Simulation summary

orthorhombic FeIr4Al2B (space group Amm2, orthorhombic)
functional: r2SCAN
ΔEf: -0.6 eV per atom

triclinic In3Ge3Te5 (space group P1, triclinic)
functional: r2SCAN+rVV10
net spin moment: 0.0 Bohr magnetons per atom